Simulation summary

Crystal  Space group  Case  Method  Remark  Result
Pt$_{3}$Ag  Cmmm, No. 65  under +0.5% of biaxial strain in the (110) plane  BLYP  -  density of states within about 0.4 eV of the Fermi level 0.848 states/eV per atom
Hf$_{3}$CN$_{2}$  P2$_{1}$/m, No. 11  -  r2SCAN  -  density of states within about 0.4 eV of the Fermi level 0.242 states/eV per atom
LaPd$_{2}$Sb$_{2}$  P4/nmm, No. 129  Pb-for-Sb substitution (4-fold site), 25% Pb  rSCAN  -  density of states within about 0.4 eV of the Fermi level 0.429 states/eV per atom
Ti$_{2}$MoIrSi$_{4}$  Pm, No. 6  neutral Ir antisite on the Mo site, 32-atom cell  LDA  doubtful: the average over energy may be far from the value at the Fermi level itself, and can even change the other way  density of states within about 0.4 eV of the Fermi level 0.576 states/eV per atom
LaNi$_{2}$P$_{2}$  I4/mmm, No. 139  Co-for-Ni substitution, 1 in 10  revPBE  -  density of states within about 0.4 eV of the Fermi level 0.529 states/eV per atom; spin polarisation near the Fermi level -5.43 %; net spin moment of the cell 0.487 μB; largest spin moment on one atom 0.452 μB
LiTi$_{2}$S$_{4}$  Fd$\bar{3}$m, No. 227  neutral S antisite on the Li site, 28-atom cell  PBEsol  doubtful  density of states within about 0.4 eV of the Fermi level 0.469 states/eV per atom
CoNi$_{3}$Al$_{4}$  Im$\bar{3}$m, No. 229  Sn-for-Al substitution, 1 in 16  PBEsol  -  density of states within about 0.4 eV of the Fermi level 0.545 states/eV per atom; spin polarisation near the Fermi level -9.08 %; largest spin moment on one atom 0.403 μB
CaIn  I4/mmm, No. 139  neutral C interstitial, 32-atom cell  PBEsol  -  density of states within about 0.4 eV of the Fermi level 0.477 states/eV per atom